[rev-vdW-DF2] Nb2W2Se5Te3 (P3m1, no. 156), (0001) plane strained biaxially by -0.5%: E(ε) − E(0) = 0.771 meV per atom, half-trace of the in-plane stress tensor (compression negative) = -0.899 GPa
[SevenNet-l3i5 (machine-learned potential)] BAlNP (R3m), +2% biaxial strain in the (0001) plane, other dimensions held: E(ε) − E(0) = 10.05 meV per atom, half-trace of the in-plane stress tensor (compression negative) = 6.642 GPa
[PET-OMat-S (machine-learned potential)] hexagonal ReB2 (P63/mmc), +2% uniaxial strain along [1-100], other dimensions held: E(ε) − E(0) = 7.704 meV per atom, axial stress under uniaxial loading (tensile positive) = 13.47 GPa
[r2SCAN+D4] Sb2Te3 (R-3m, no. 166), +2% (0001) biaxial strain, out-of-plane dimension fixed: E(ε) − E(0) = 7.251 meV per atom, half-trace of the in-plane stress tensor (compression negative) = 1.736 GPa
[DFT (PBE)] TiSiC2 (P3m1, no. 156), +1% strain along [0001], no Poisson relaxation: E(ε) − E(0) = 0.819 meV per atom, axial stress under uniaxial loading (tensile positive) = 2.260 GPa
[DFT (PBEsol)] Zn3S2Se (Imm2, no. 44), (010) plane strained biaxially by -3%: E(ε) − E(0) = 16.31 meV per atom, half-trace of the in-plane stress tensor (compression negative) = -4.198 GPa
[DFT (LDA)] SnPbSeTe (P2_1/m, no. 11), +2.4% (100) biaxial strain, out-of-plane dimension fixed (remark: doubtful): E(ε) − E(0) = 11.12 meV per atom
[rev-vdW-DF2] hexagonal BN, uniaxial [11-20] strain of +2%: E(ε) − E(0) = 8.981 meV per atom, axial stress under uniaxial loading (tensile positive) = 15.90 GPa
[DFT (PBE)] ZnSiN2 (P3m1), +1.5% shear strain between [11-20] and [1-100]: E(ε) − E(0) = 0.704 meV per atom, shearing stress (τ) = 1.401 GPa
[PET-OMat-S (machine-learned potential)] calcite-type VBO3 (R-3c, no. 167), (0001) plane strained biaxially by -2.4%: E(ε) − E(0) = 12.58 meV per atom, half-trace of the in-plane stress tensor (compression negative) = -9.441 GPa
[DFT (PBEsol)] LaYS3 (P3m1, no. 156), uniaxial [11-20] strain of +0.5%: E(ε) − E(0) = 0.047 meV per atom, axial stress under uniaxial loading (tensile positive) = 0.132 GPa
[DFT (PBEsol)] Ag5Cl4Br (C2/m, no. 12), (001) plane strained biaxially by +3%: E(ε) − E(0) = 4.468 meV per atom, half-trace of the in-plane stress tensor (compression negative) = 1.181 GPa